Q: What does vdW-DF-cx give for cubic RhMoTi2 in Fm-3m, No. 225?
A: The density of states within about 0.4 eV of the Fermi level is 0.818 states/eV per atom.

Task: estimate the revTPSS result for tetragonal Pb3HgS2SeTe in I4mm, No. 107.
Answer: density of states within about 0.4 eV of the Fermi level 0.201 states/eV per atom

Task: estimate the SCAN result for tetragonal ordered NiS0.5Se0.5 in P4_2/mcm, No. 132.
Answer: density of states within about 0.4 eV of the Fermi level 0.578 states/eV per atom

Q: What does DFT (PBEsol) give for monoclinic Bi3La4Te in P2/c, No. 13 (+1% biaxial strain in the (100) plane, other dimensions held)?
A: The density of states within about 0.4 eV of the Fermi level is 0.375 states/eV per atom, the energy relative to the unstrained cell is 2.584 meV/atom and the mean in-plane stress, positive in tension is 1.163 GPa.